Calculated properties

| Compound | System | Functional | Remark | Result |
|---|---|---|---|---|
| gas-phase reaction NiCl2(tmeda) → NiCl(tmeda) + Cl | tmeda: tetramethylethylenediamine | ωB97M(2)//PBE0-D3(BJ) | far from the other functionals | bond-breaking enthalpy at 298 K 314.6 kJ/mol |
| gas-phase reaction ReH(CO)5 → Re(CO)5 + H | - | r2SCAN-D4//PBE0-D3(BJ) | not checked against measurements | bond-breaking enthalpy at 298 K 295.2 kJ/mol |
| gas-phase reaction IrF2 → IrF + F | - | ωB97M-V//PBE0-D3(BJ) | not checked against measurements; unsure, as CCSD(T) disagrees; spin-orbit coupling is treated only roughly | bond-breaking enthalpy at 298 K 492.3 kJ/mol; ΔG (298 K, 1 bar) 454 kJ/mol; ΔG (500 K, 1 bar) 427 kJ/mol; ΔG (700 K, 1 bar) 400 kJ/mol |
| gas-phase reaction InMe2(tBu) → InMe2 + tBu | - | ωB97M(2)//PBE0-D3(BJ) | not checked against measurements | bond-breaking enthalpy at 298 K 222.1 kJ/mol |
| the gas-phase reaction TeH(NEtMe) → TeH + NEtMe | - | PBE0-D3(BJ) | not checked against measurements; spin-orbit coupling is treated only roughly | bond-breaking enthalpy at 298 K 158.3 kJ/mol; reaction entropy at a temperature of 298 K and a pressure of 1 bar 161 J/(mol K) |
| gas-phase reaction TaCl4(OiPr) → TaCl3(OiPr) + Cl | - | r2SCAN-D4//PBE0-D3(BJ) | - | bond-breaking enthalpy at 298 K 389.0 kJ/mol |
| the gas-phase reaction PH2Et → PH2 + Et | - | CCSD(T)//PBE0-D3(BJ) | - | bond-breaking enthalpy at 298 K 288.4 kJ/mol |
| gas-phase reaction Ir(acac)(CO)2 → Ir(acac)(CO) + CO | acac: acetylacetonato | r2SCAN-D4//PBE0-D3(BJ) | not checked against measurements | bond-breaking enthalpy at 298 K 311.5 kJ/mol |